First-principles data

Calculations on the aqueous oxidation of the Si-H bond of Si(NH2)3-H (a cluster model of hydrogen-rich nitride or polysilazane) by H2O2 (stepwise oxidation mechanism, 3 additional explicit waters, etchant concentration 1 mol/L) with r2SCAN-D4/SMD//B3LYP-D4 (remark: this method missed its lab check) yield a Gibbs free energy of the fourth intermediate (adduct) relative to the separated reactants at 25 °C of -40.4 kJ/mol, a Gibbs energy of the fifth transition state relative to the separated reactants (H-O forms, Si-H breaks, O-O breaks and H transfer, 25 °C) of -28.4 kJ/mol and a G(product complex) − G(separated reactants) at 25 °C of -471.8 kJ/mol.
With LC-ωPBE-D3(BJ)/SMD//B3LYP-D4, we obtain for the aqueous cleavage of the Si-N bond of Si(SiH3)(NH2)2-NHSiH3 (a cluster model of silicon-rich nitride) by HF with H3O⁺ (3 further explicit waters, etchant at 1 mol/L, its parts already together, associative path) (remark: this method missed its lab check) a Gibbs free energy of the fourth intermediate (adduct) relative to the separated reactants at 25 °C of -120.8 kJ/mol, a G_rel of the 5th TS (Si-N bond scission, T = 25 °C, referenced to separated reactants) of -101.5 kJ/mol and a G(product complex) − G(separated reactants) at 25 °C of -129.6 kJ/mol.
With r2SCAN-D4/SMD//B3LYP-D4, we obtain for the aqueous cleavage of the Si-N bond of SiF2-NH in the ring SiF2NH(SiH2NH)2 (a cluster model of silicon nitride) by acid hydrolysis with H3O⁺ (3 further explicit waters, etchant at 1 mol/L, associative path) (remark: this method missed its lab check) a Gibbs free energy of the fourth intermediate (adduct) relative to the separated reactants at 25 °C of 23.0 kJ/mol, a ΔG of the fifth intermediate (adduct) vs. separated reactants at 25 °C of 13.3 kJ/mol, a Gibbs energy of the fifth transition state relative to the separated reactants (Si-O forms, 25 °C) of 28.2 kJ/mol, a free-energy change for forming the sixth intermediate (adduct) from the separated reactants at 25 °C of -26.2 kJ/mol, a free energy of the seventh intermediate, an adduct, with respect to the isolated reactants at 25 °C of -4.6 kJ/mol and a Gibbs energy of the seventh transition state relative to the separated reactants (Si-N breaks, 25 °C) of 13.7 kJ/mol.
Calculations on the aqueous cleavage of the Si-N bond of Si(NH2)3-NHSiH3 (a cluster model of silicon nitride) by OH⁻ with N(CH3)4⁺ (3 further explicit waters, etchant at 1 mol/L, its parts already together, associative path) with LC-ωPBE-D3(BJ)/SMD//B3LYP-D4 (remark: this method missed its lab check) yield a Gibbs free energy of the fourth intermediate (adduct) relative to the separated reactants at 25 °C of 53.5 kJ/mol, a G_rel of the 5th TS (Si-N bond scission, T = 25 °C, referenced to separated reactants) of 64.7 kJ/mol and a G(product complex) − G(separated reactants) at 25 °C of -18.8 kJ/mol.
Calculations on the HF-aided reaction of SiF3-N(SiH3)2 (SiN cluster model) with liquid water to break the Si-N bond (3 additional explicit water molecules, 1 M etchant, associative mechanism) with ωB97M-V/C-PCM//B3LYP-D4 (remark: this method missed its lab check) yield a Gibbs free energy of the fourth intermediate (adduct) relative to the separated reactants at 25 °C of -4.6 kJ/mol, a Gibbs energy of the fifth transition state relative to the separated reactants (Si-F breaks and 2 H transfers, 25 °C) of 47.0 kJ/mol, a ΔG of the fifth intermediate (adduct) vs. separated reactants at 25 °C of 23.6 kJ/mol, a ΔG(isolated reactants → TS6) at 25 °C with the Si-N bond breaking in TS6 of 27.5 kJ/mol and a G(product complex) − G(separated reactants) at 25 °C of -3.2 kJ/mol.
Calculations on the aqueous cleavage of the Si-N bond of Si(NH2)3-NH2 (a cluster model of silicon nitride) by water (helped by HF) (3 further explicit waters, etchant at 1 mol/L, associative path) with ωB97M-V/C-PCM//B3LYP-D4 (remark: this method missed its lab check) yield a Gibbs free energy of the fourth intermediate (adduct) relative to the separated reactants at 25 °C of 1.5 kJ/mol, a Gibbs energy ΔG of transition state 3 (involving 2 hydrogen transfers) at 25 °C referenced to the reactants at infinite separation of 11.1 kJ/mol, a ΔG of the fifth intermediate (adduct) vs. separated reactants at 25 °C of -52.1 kJ/mol, a ΔG(TS4) vs. separated reactants (Si–N cleavage, 25 °C) of -23.1 kJ/mol and a G(product complex) − G(separated reactants) at 25 °C of -97.9 kJ/mol.
With LC-ωPBE-D3(BJ)/SMD//B3LYP-D4, we obtain for the Si-N bond-breaking reaction in wet etching of silicon nitride by aqueous HF plus H3O⁺ (cluster model Si(NH2)3-NHSi(OH)3) (microsolvated by 3 additional H2O, c(preassociated etchant) = 1 mol/L, associative path) (remark: this method missed its lab check) a Gibbs free energy of the fourth intermediate (adduct) relative to the separated reactants at 25 °C of -160.3 kJ/mol, a ΔG(TS5) vs. separated reactants (2 H transfers, 25 °C) of -93.2 kJ/mol, a ΔG of the fifth intermediate (adduct) vs. separated reactants at 25 °C of -127.4 kJ/mol, a Gibbs energy of the sixth transition state relative to the separated reactants (2 H transfers, 25 °C) of -119.8 kJ/mol, a free-energy change for forming the sixth intermediate (adduct) from the separated reactants at 25 °C of -151.4 kJ/mol and a free energy of the seventh intermediate, an adduct, with respect to the isolated reactants at 25 °C of -139.1 kJ/mol.
With LC-ωPBE-D3(BJ)/SMD//B3LYP-D4, we obtain for aqueous-phase Si–O bond cleavage by H2O, aided by H3PO4, in the SiO_xN_y model cluster Si(NH2)3-OSiH3 (3 additional explicit water molecules, 1 M etchant, associative mechanism) (remark: this method missed its lab check) a Gibbs free energy of the fourth intermediate (adduct) relative to the separated reactants at 25 °C of -54.3 kJ/mol, a Gibbs energy of the fifth transition state relative to the separated reactants (Si-O forms and H transfer, 25 °C) of -29.9 kJ/mol, a ΔG of the fifth intermediate (adduct) vs. separated reactants at 25 °C of -95.2 kJ/mol, a Gibbs energy of the sixth transition state relative to the separated reactants (Si-O breaks and H transfer, 25 °C) of -22.7 kJ/mol and a G(product complex) − G(separated reactants) at 25 °C of -54.7 kJ/mol.
With ωB97M-V/SMD//B3LYP-D4, we obtain for the aqueous cleavage of the Si-N bond of Si(NHSiH3)(NH2)2-NHSiH3 (a cluster model of silicon nitride) by acid hydrolysis with H3O⁺ (3 further explicit waters, etchant at 1 mol/L, associative path) (remark: this method missed its lab check) a Gibbs free energy of the fourth intermediate (adduct) relative to the separated reactants at 25 °C of -37.6 kJ/mol, a G_rel of the 5th TS (Si-N bond scission, T = 25 °C, referenced to separated reactants) of -27.7 kJ/mol and a G(product complex) − G(separated reactants) at 25 °C of -96.0 kJ/mol.
With ωB97M-V/SMD//B3LYP-D4, we obtain for the Si-N bond-breaking reaction in wet etching of silicon nitride by aqueous HF plus H3O⁺ (cluster model Si(NH2)3-N(SiH3)2) (microsolvated by 3 additional H2O, c(preassociated etchant) = 1 mol/L, associative path) (remark: this method missed its lab check) a Gibbs free energy of the fourth intermediate (adduct) relative to the separated reactants at 25 °C of -162.5 kJ/mol, a ΔG(TS5) vs. separated reactants (2 H transfers, 25 °C) of -77.7 kJ/mol, a ΔG of the fifth intermediate (adduct) vs. separated reactants at 25 °C of -98.0 kJ/mol, a ΔG(isolated reactants → TS6) at 25 °C with the Si-N bond breaking in TS6 of -90.6 kJ/mol and a G(product complex) − G(separated reactants) at 25 °C of -190.9 kJ/mol.
Calculations on the cleavage of the Si–N bond of the silicon nitride cluster model Si(NH2)2F-NHSiH3 by HF in aqueous solution (2 additional explicit water molecules, 1 M etchant, associative mechanism) with PBE0-D3(BJ)/SMD//B3LYP-D4 (remark: this method missed its lab check) yield a Gibbs free energy of the fourth intermediate (adduct) relative to the separated reactants at 25 °C of -39.4 kJ/mol and a G(product complex) − G(separated reactants) at 25 °C of -97.7 kJ/mol.
Calculations on the aqueous cleavage of the Ge-O bond of Ge(OH)F2-OGe(OH)3 (a cluster model of GeO2) by water (3 further explicit waters, in pure water, associative path) with PBE0-D3(BJ)/SMD//B3LYP-D4 (remark: this method missed its lab check) yield a Gibbs free energy of the fourth intermediate (adduct) relative to the separated reactants at 25 °C of 11.3 kJ/mol, a G_rel of the 5th TS (Ge-O bond scission, T = 25 °C, referenced to separated reactants) of 12.1 kJ/mol and a G(product complex) − G(separated reactants) at 25 °C of -7.4 kJ/mol.